DFT results

r²SCAN gives Ni6Al2B (Fm-3m, cubic) a rigidity modulus of 66 GPa and an E of 178 GPa. r²SCAN predicts that Li3Sc5O8 (R-3m, rhombohedral) has a calculated band gap Eg of 0.00 eV. strained cells' levels (r2SCAN, without spin-orbit coupling) predicts that MgZn2Se3 (Cmc2_1, orthorhombic) (temperature: 900, bands: hse06, carriers: electrons, doping: 19) has a deformation potential Ξ of the conduction band of 5.3 eV. r²SCAN gives Zn2SnGeSb4 (I-4, tetragonal) a κL along a at 300 K (BTE, r2SCAN) of 12.86 W m⁻¹ K⁻¹, a phonon thermal conductivity along b at 300 K from r²SCAN Boltzmann transport calculations of 12.86 W m⁻¹ K⁻¹, a κL,c(300 K) from DFT (r2SCAN) + phonon BTE of 12.81 W m⁻¹ K⁻¹, a Λ at κ_cum/κL = 0.5 (r2SCAN phonon BTE, 300 K) of 196.3 nm, a Tr(κL)/3 of the isotopically pure material at 300 K (BTE, r2SCAN functional) of 13.14 W m⁻¹ K⁻¹ and a proportion of heat-carrying phonon scattering due to four-phonon interactions in an r2SCAN BTE calculation at 300 K of 12.7 %. r²SCAN gives GeS2 (I-42d, tetragonal) a maximum thickness-mode coupling k_t² for longitudinal bulk acoustic waves of 0.1 %, a piezoelectric charge coefficient d33 along the direction of its maximum of 2.3 pC/N, a maximum longitudinal piezoelectric stress coefficient of 0.06 C/m², a largest transverse piezoelectric stress coefficient e31,f of a film clamped in plane of 0.16 C/m², a g33,max of 32.3 mV m/N and a maximum energy harvesting figure of merit e31,f²/ε of 0.3 GPa. r²SCAN predicts that the (010) surface of Mg3Au2Zn (Cmmm) has a WF of 3.89 eV. r²SCAN gives the Ba5Te3I3 (101) surface (C2/m, monoclinic) a WF of 2.07 eV. r²SCAN gives AuAl (Pnma, orthorhombic) a transport spin polarization (negative if minority spins dominate) of 0.00 %, a min. plasma freq. over all directions of 5.36 eV, an ωp (maximum over directions) of 7.98 eV, a resistivity–MFP product of 13.4 10⁻¹⁶ Ω m², a resistivity–mean free path product along the most favorable axis of 9.9 10⁻¹⁶ Ω m² and a (ρλ)_max (worst axis) of 18.6 10⁻¹⁶ Ω m². phonons at Γ and the response to a field (r2SCAN+rVV10) gives TlSeS2 (P1, triclinic) a total (electronic + ionic) dielectric constant passed to AMSET of 12.6 and an effective PO phonon energy ħω_PO of 12 meV. r²SCAN gives ZnInAlS4 (I-4) a lattice thermal conductivity along the most conductive direction at 300 K (BTE, r2SCAN) of 11.12 W m⁻¹ K⁻¹. r2SCAN+rVV10 gives Dy4Ni2Hg5 (P2/m, monoclinic) a formation enthalpy of -0.53 eV atom⁻¹. HSE06 predicts that InSbTe2 (R-3m, rhombohedral) has a calculated band gap Eg of 0.00 eV. DD-RSH-CAM gives TmGaO3 (P6_3cm, hexagonal) (remark: 4f levels left out) a calculated band gap Eg of 6.12 eV. GGA-PBEsol predicts that Li2ErCuBr6 (C2, monoclinic) has a maximum longitudinal piezoelectric stress coefficient of 0.42 C/m², a hydrostatic piezoelectric coefficient dh of 21.9 pC/N, a maximum thickness-mode coupling k_t² for longitudinal bulk acoustic waves of 14.7 % and a lowest eigenvalue of the piezoelectric strain tensor d_3jk (field along polar axis 3) of -12.14 pC/N. r2SCAN+rVV10 gives Ag2PbCdTe3S (Cm, monoclinic) a density ρ of 6.26 g/cm3, an E_hull (compound itself excluded from the hull) of 157 meV/atom, an E_coh per atom of 2.86 eV atom⁻¹ and a density of states at the Fermi level of 0.12 per eV per atom. r2SCAN+U predicts that SrMnO2I (Cmcm) has a rigidity modulus of 25 GPa and an E of 64 GPa. r2SCAN+rVV10 predicts that the La3SnS6 (021) surface (Cmc2_1, orthorhombic) has a surface energy of 0.55 J/m^2. HSE06+D3 gives (C6H16O2N4)F2 (P2_1/c, monoclinic) an average volume per atom of 8.3 Å³/atom. r²SCAN predicts that Al2MoO6 (P4_2/mnm, tetragonal) has a formation enthalpy of -2.73 eV atom⁻¹. r²SCAN gives Cu2MnS3 (Fdd2, orthorhombic) a bulk modulus of 77 GPa. r2SCAN+rVV10 predicts that MgGa2S4 (I-4, tetragonal) has a formation enthalpy of -1.08 eV atom⁻¹. r2SCAN+rVV10 predicts that the ZnIn2GeN4 (001) surface (I-42m, tetragonal) (remark: may be polar) has a surface energy of 2.47 J/m^2. HSE06 predicts that Lu2HgO4 (C2/m, monoclinic) has an a-axis lattice thermal conductivity at 300 K (BTE, HSE06) of 3.90 W m⁻¹ K⁻¹, a κL along b at 300 K (BTE, HSE06) of 3.25 W m⁻¹ K⁻¹, a HSE06 lattice thermal conductivity κ_lat in the c direction at 300 K from the phonon Boltzmann equation of 3.46 W m⁻¹ K⁻¹, a phonon mean free path at 50% cumulative lattice thermal conductivity at 300 K (BTE, HSE06) of 26.9 nm, an isotopically pure mean κL at 300 K (HSE06, BTE) of 3.35 W m⁻¹ K⁻¹ and a four-phonon scattering fraction for heat-carrying phonons at 300 K (BTE, HSE06) of 17.9 %. Boltzmann equation in the hybrid HSE06 predicts that dolomite-type SrSn(BO3)2 has an off-diagonal share of the lattice thermal conductivity at 300 K in an HSE06 BTE calculation of 2.81 %, a lattice thermal conductivity anisotropy ratio κ_max/κ_min at 300 K (BTE, HSE06) of 1.66, a κL along the lowest-κL direction (HSE06, 300 K) of 5.39 W m⁻¹ K⁻¹, a mean frequency-normalised phonon linewidth at 300 K from HSE06 Boltzmann transport of 1.39 % and a direction-averaged lattice thermal conductivity κ_lat at 300 K from the HSE06 phonon BTE of 7.75 W m⁻¹ K⁻¹. HSE06 gives Mg3MoN4 (Pmn21) a net magnetization of 0.00 μB/atom. r²SCAN predicts that SrCaPd (P21/c) has a density ρ of 4.08 g/cm3, an E_hull (compound itself excluded from the hull) of 25 meV/atom, an E_coh per atom of 3.14 eV atom⁻¹ and a density of states at the Fermi level of 0.48 per eV per atom. r²SCAN predicts that AlCr4Se8 (F-43m, cubic) has a density ρ of 5.10 g/cm3, an E_hull (compound itself excluded from the hull) of 11 meV/atom, an E_coh per atom of 3.74 eV atom⁻¹ and a density of states at the Fermi level of 0.68 per eV per atom. r²SCAN gives the (201) surface of MoCr3 (Cmcm) a WF of 4.06 eV. HSE06+D3 predicts that Ga3SiCN3 (P3m1) has a formation enthalpy of -0.59 eV atom⁻¹. GGA-PBEsol gives CuGaSnS4 (I-4) (temperature: 300) a lattice thermal conductivity along the most conductive direction at 300 K from the Boltzmann transport equation with PBEsol of 11.16 W m⁻¹ K⁻¹, an average lattice thermal conductivity of the isotopically pure crystal at 300 K (BTE, PBEsol) of 9.37 W m⁻¹ K⁻¹, a relative contribution of four-phonon processes to the scattering of heat-carrying modes at 300 K, from the Boltzmann transport equation with the PBEsol functional of 15.3 %, a thermal-conductivity-weighted median phonon mean free path Λ50 at 300 K (Boltzmann transport, PBEsol) of 118.5 nm, a PBEsol lattice thermal conductivity κa at T = 300 K from the Peierls–Boltzmann equation of 8.10 W m⁻¹ K⁻¹ and a lattice thermal conductivity along the b axis at 300 K from the Boltzmann transport equation with PBEsol of 8.10 W m⁻¹ K⁻¹. HSE06 gives Li4TaNb3O12 (R3, rhombohedral) an ε_inf of 4.49, a lowest optical phonon frequency at Γ of 126 1/cm and a highest optical phonon frequency for q → 0 including the nonanalytic term of 920 1/cm. Boltzmann equation in r2SCAN, with Li's mass set to 107.9 predicts that Li2ZnSiTe4 (I-42m, tetragonal) (temperature: 300, mass of: Li, mass: 107.9) has a wave-like tunneling fraction of the lattice thermal conductivity at 300 K from the Boltzmann transport equation in r2SCAN with the mass of one element altered of 3.35 %, a four-phonon contribution to the total scattering rate of heat-carrying phonons at 300 K with one element's mass modified (BTE, r2SCAN) of 13.3 %, a mean free path above which phonons carry half of the heat at 300 K (Boltzmann transport equation, r²SCAN, altered mass for one element) of 64.7 nm, a BTE-calculated LTC along the a axis at 300 K using r2SCAN with one element assigned a different mass of 3.13 W m⁻¹ K⁻¹, a κL along b at 300 K (r2SCAN, phonon BTE, modified mass for one element) of 3.13 W m⁻¹ K⁻¹ and a c-axis lattice thermal conductivity at 300 K from the Boltzmann transport equation in r2SCAN with the atomic mass of one element altered of 1.61 W m⁻¹ K⁻¹.